Calculations on trigonal Co5Mn in P-3m1 with r2SCAN yield a G-modulus of 102 GPa and a Young's modulus (Y) of 259 GPa.

With r2SCAN+U, we obtain for cubic NiMg6O8 in Fm-3m a G-modulus of 116 GPa and a Young's modulus (Y) of 279 GPa.

With r2SCAN, we obtain for monoclinic V6C5 in C2/m a G-modulus of 185 GPa and a Young's modulus (Y) of 444 GPa.

With r2SCAN, we obtain for Ho3ScO6 in R-3 a G-modulus of 71 GPa and a Young's modulus (Y) of 186 GPa.

With r2SCAN, we obtain for O3-ScNaO2 in R-3m a G-modulus of 80 GPa and a Young's modulus (Y) of 194 GPa.

Calculations on zinc-blende MgS with r2SCAN yield a G-modulus of 21 GPa and a Young's modulus (Y) of 57 GPa.

Calculations on Ag2CdSnTe3S in Cm with r2SCAN+rVV10 yield a G-modulus of 13 GPa and a Young's modulus (Y) of 35 GPa.

Calculations on Mg2Ga2TeS4 in P-3m1 with r2SCAN+rVV10 yield a G-modulus of 22 GPa and a Young's modulus (Y) of 57 GPa.

With r2SCAN, we obtain for perovskite VMnO3 in Pnma a G-modulus of 99 GPa and a Young's modulus (Y) of 257 GPa.

With r2SCAN, we obtain for orthorhombic Ca2PO3N in Pnma a G-modulus of 49 GPa and a Young's modulus (Y) of 126 GPa.

Calculations on Mg4CdSe5 in I-4 with r2SCAN+rVV10 yield a G-modulus of 17 GPa and a Young's modulus (Y) of 45 GPa.

With r2SCAN+D4, we obtain for trigonal Tb2CF2 in P-3m1 a G-modulus of 77 GPa and a Young's modulus (Y) of 194 GPa.

Calculations on Ca2NiTeO6 in P21/c with r2SCAN+U yield a G-modulus of 74 GPa and a Young's modulus (Y) of 190 GPa.

Calculations on Hf3ZnN in Cmcm with r2SCAN+rVV10 yield a G-modulus of 105 GPa and a Young's modulus (Y) of 260 GPa.

Calculations on monoclinic Sc3SbTe3 in P2_1/m with r2SCAN+rVV10 yield a G-modulus of 29 GPa and a Young's modulus (Y) of 72 GPa.

With r2SCAN, we obtain for orthorhombic Pd4La3Ge4 in Immm a G-modulus of 32 GPa and a Young's modulus (Y) of 86 GPa.

With r2SCAN, we obtain for rhombohedral Pd6La2Sb in R-3m a G-modulus of 33 GPa and a Young's modulus (Y) of 91 GPa.

Calculations on tetragonal Cd2PI in I-42d with r2SCAN yield a G-modulus of 12 GPa and a Young's modulus (Y) of 31 GPa.

With r2SCAN, we obtain for rhombohedral Mg2SrLi2 in R-3m a G-modulus of 11 GPa and a Young's modulus (Y) of 27 GPa.

With r2SCAN, we obtain for hexagonal GaBa3N3 in P6_3/m a G-modulus of 22 GPa and a Young's modulus (Y) of 57 GPa.

Calculations on orthorhombic Ag3CaBa in Cmcm with r2SCAN yield a G-modulus of 16 GPa and a Young's modulus (Y) of 41 GPa.

Calculations on monoclinic LiGe2VO6 in P2_1/c with r2SCAN yield a G-modulus of 60 GPa and a Young's modulus (Y) of 151 GPa.

With r2SCAN+rVV10, we obtain for orthorhombic IrScSi in Pnma a G-modulus of 100 GPa and a Young's modulus (Y) of 254 GPa.

Calculations on orthorhombic Si2Se in Cmcm with r2SCAN+rVV10 yield a G-modulus of 27 GPa and a Young's modulus (Y) of 67 GPa.